First-principles data

1. Mg3Y3CuGe2 [P-62m, #189], neutral Y vacancy defect, supercell of 27 atoms: hybrid DFT (HSE06) density of states N(E) averaged over approximately EF ± 0.4 eV 0.267 states/eV per atom
2. Ag2Al5 [I4/mmm, #139]: DFT-PBEsol density of states N(E) averaged over approximately EF ± 0.4 eV 0.363 states/eV per atom
3. MnFeGe [P-62m, #189], neutral Mn vacancy defect, supercell of 27 atoms: hybrid DFT (HSE06) density of states N(E) averaged over approximately EF ± 0.4 eV 0.251 states/eV per atom, spin polarisation near the Fermi level -28.52 %, net magnetic moment of the simulation cell (spin only) 46.14 μB, largest atomic spin magnetic moment 3.639 μB
4. alpha-Sn [Fd-3m, #227]: TM density of states N(E) averaged over approximately EF ± 0.4 eV 0.071 states/eV per atom
5. Nb2CuAl3 [P63/mmc, #194]: revTPSS density of states N(E) averaged over approximately EF ± 0.4 eV 0.361 states/eV per atom
6. CaRh2Si2 [I4/mmm], Ga substituting for Si, 1 in 10: optB86b-vdW density of states N(E) averaged over approximately EF ± 0.4 eV 0.354 states/eV per atom
7. Hf4C2AsS [P-6m2, #187], Bi-for-As substitution, 1 of 4 replaced: HISS density of states N(E) averaged over approximately EF ± 0.4 eV 0.234 states/eV per atom
8. Ru5NiAl6 [P4/mmm], Mn substituting for Ru (site 3 of 3), 1 in 20: MGGAC density of states N(E) averaged over approximately EF ± 0.4 eV 0.551 states/eV per atom, spin polarisation near the Fermi level -3.29 %, net magnetic moment of the simulation cell (spin only) 3.751 μB, largest atomic spin magnetic moment 3.467 μB
9. Ti2VRuO6 [R3], neutral Ti vacancy (site 2 of 2), 40-atom cell: r2SCAN+rVV10 density of states N(E) averaged over approximately EF ± 0.4 eV 0.186 states/eV per atom, spin polarisation near the Fermi level 82.41 %, net magnetic moment of the simulation cell (spin only) 8 μB, largest atomic spin magnetic moment 1.636 μB
10. NiSnSb [R-3m], In substituting for Sn, 25% In: optB88-vdW density of states N(E) averaged over approximately EF ± 0.4 eV 0.485 states/eV per atom
11. Ti8V4PdAu3 [Cm, #8]: HSE12s density of states N(E) averaged over approximately EF ± 0.4 eV 0.586 states/eV per atom
12. ordered TaSe1.5Te0.5 [P-6m2, #187], neutral Se vacancy defect (site 2 of 3), supercell of 36 atoms: SG4 density of states N(E) averaged over approximately EF ± 0.4 eV 0.679 states/eV per atom